Simulation summary

r2SCAN run on YZn(010) slab (space group Cmcm) finished: surface energy = 0.93 J/m2
r2SCAN run on Zn2GaO2(BO3) (space group Pbam), (001) surface finished: surface energy = 0.88 J/m2
r2SCAN run on Rb2HgH4(011) slab (space group P2_1/m) finished: surface energy = 0.13 J/m2
r2SCAN run on η2-CuAl(311) slab (space group C2/m) finished: surface energy = 1.44 J/m2
r2SCAN run on Lu2PtGe6(001) slab (space group C2/m) finished: surface energy = 1.03 J/m2
r2SCAN+rVV10 run on CaSnSe2 (space group I41/amd), (211) surface finished: surface energy = 0.52 J/m2
r2SCAN run on AgNiO2(001) slab (space group Pmmn) finished: surface energy = 0.50 J/m2
r2SCAN+rVV10 run on Ta2WAu2 (space group I4/mmm), (112) surface finished: surface energy = 2.48 J/m2
r2SCAN run on MgHf3N4(0001) slab (space group P6_3/mmc) finished: surface energy = 2.10 J/m2
r2SCAN run on YPd5Hg2(101) slab (space group I4/mmm) finished: surface energy = 1.22 J/m2
r2SCAN run on Ac3O4(0001) slab (space group P-31m) finished: surface energy = 0.54 J/m2
r2SCAN run on Mo3Ru(310) slab (space group Pm-3n) finished: surface energy = 3.05 J/m2
r2SCAN run on MgScTa2N4(10-13) slab (space group P-3m1) finished: surface energy = 2.31 J/m2
r2SCAN run on Ni8GeSi7 (space group P-1), (100) surface, no spin finished: surface energy = 1.83 J/m2
r2SCAN run on HfNb11N20 (space group Pm), (100) surface finished: surface energy = 1.02 J/m2
r2SCAN+rVV10 run on InAs3O9(10-11) slab (space group R-3m) finished: surface energy = 1.03 J/m2
r2SCAN run on orthorhombic Y3Ge5(011) slab finished: surface energy = 0.92 J/m2
r2SCAN run on Ni3Ga3Ge2 (space group R-3m), (10-11) surface, no spin finished: surface energy = 1.23 J/m2
r2SCAN run on CaLaN3(100) slab (space group Cmcm) finished: surface energy = 0.61 J/m2
r2SCAN+rVV10 run on Na3Ba2Th3F18(110) slab (space group Im-3m) (remark: may be polar) finished: surface energy = 0.82 J/m2
r2SCAN run on YHfPd6(01-15) slab (space group R-3m) finished: surface energy = 1.82 J/m2
r2SCAN run on 4H-SiC(11-20) slab (space group P6_3mc) finished: surface energy = 3.05 J/m2; vs lab value: SiC (phase not stated): mean surface energy 2.8 J/m² (ceramic)
r2SCAN run on Sr2Cu2Al(100) slab (space group Immm) finished: surface energy = 0.66 J/m2
r2SCAN run on MgFeGe2 (space group Pbam), (010) surface finished: surface energy = 0.88 J/m2
r2SCAN run on In3AlO6(102) slab (space group Pnma) finished: surface energy = 1.31 J/m2
r2SCAN run on BaPtSi3(100) slab (space group I4mm) finished: surface energy = 0.85 J/m2
r2SCAN+rVV10 run on YPdSb(210) slab (space group Pnma) finished: surface energy = 1.08 J/m2
r2SCAN run on AgZn2GaSe4(110) slab (space group I-42m) finished: surface energy = 0.38 J/m2
r2SCAN run on orthorhombic CuSe(110) slab finished: surface energy = 0.35 J/m2
r2SCAN run on ZnGaO(BO3) (space group Pnma), (001) surface finished: surface energy = 1.01 J/m2
r2SCAN+rVV10 run on Rb9Sc8O16 (space group P-6m2), (0001) surface finished: surface energy = 0.53 J/m2
PBEsol run on LaCo2Al9(10-11) slab (space group P6/mmm), spin-unpolarized finished: surface energy = 1.43 J/m2